Calculations on the (10-10) surface of HfPd3Al2 [P-3m1] (7.7 Å film) with DFT (PBEsol) yield a density of states within about 0.2 eV of the Fermi level of 0.558 states/eV per atom.

When undoped BN (zinc blende, F-43m) is measured, the band gap is 6.1 eV (indirect). With HSE06 hybrid DFT, we obtain for the point defect Co_B in cubic BN [F-43m, cubic] (x_Co = 12.5%) (remark: doubtful) a calculated widest gap near the Fermi level of 1.758 eV.

Calculations on the point defect Cd_Mg in tetragonal CaMgLaAg [P4mm, tetragonal] (1/8 substitution) with HSE06 hybrid DFT yield a density of states within about 0.4 eV of the Fermi level of 0.685 states/eV per atom.

With r2SCAN meta-GGA, we obtain for MgCd3Zn2Te4S2 [Cm] a volume of 29.1 Å³ per atom.

With HSE03, we obtain for the point defect Mn_Ti in 1T-TiSe2 [P-3m1, trigonal] (1/9 substitution) a net spin moment of the cell of 3.68 μB and a largest spin moment on one atom of 3.798 μB.

With HSE06 hybrid DFT, we obtain for the point defect Pt_Co (14-fold site) in triclinic Ru2RhCo2Al5 [P1, triclinic] (1/6 substitution) a density of states within about 0.4 eV of the Fermi level of 0.178 states/eV per atom.

Calculations on trigonal MnIr3Al2 [P-3m1, trigonal] with optB88-vdW (remark: doubtful: it includes the strain energy of another functional's geometry) yield a formation energy of -0.73 eV per atom.

Calculations on the (100) orthorhombic GaAlSb2 surface [Pmn21, orthorhombic] (8.7-Å-thick slab) with HSE06 hybrid DFT yield an electron affinity of 3.69 eV.

Calculations on pyrite-type IrO2 with MS-PBEl yield a density of states within about 0.4 eV of the Fermi level of 0.613 states/eV per atom.

With r2SCAN meta-GGA, we obtain for the (110) tetragonal Rh3Pt surface [P4/mmm, tetragonal] (3.8-Å-thick slab) a mean distance to the nearest neighbour of 2.581 Å, a distance between the film's outermost nuclei of 1.875 Å and a shortest distance between two atoms of 2.531 Å.

With HSE06 hybrid DFT, we obtain for the point defect Bi_Ge (next to 3 Ge and 1 Si) in monoclinic GeSi3 [Pm, monoclinic] (1/8 substitution) (remark: doubtful: it includes the strain energy of another functional's geometry) a substitution energy of 1.72 eV.

With PET-OMAD-S (machine-learned potential), we obtain for orthorhombic La4Ag3AuSi4 [Imm2, orthorhombic] a volume of 22.4 Å³ per atom.